Calculations on Ba₄Cu₄Co₂O₄Se₃S [Amm2] with DFT-PBEsol yield a density of electronic states g(E) within roughly 0.4 eV on either side of the Fermi level of 0.473 states/eV per atom, a spin polarization P close to the Fermi level of -54.61 %, a largest atomic spin magnetic moment of 1.968 Bohr magnetons and an alloy formation enthalpy from the I4/mmm parent compounds Ba₂Cu₂CoO₂S₂ and Ba₂Cu₂CoO₂Se₂ of 0.987 meV/atom. With rev-vdW-DF2, we obtain for a neutral Al vacancy defect (VAl) (site 4 of 7) in Hf₅Al₁₁ [P4mm] (32-atom cell) a density of electronic states g(E) within roughly 0.4 eV on either side of the Fermi level of 0.395 states/eV per atom.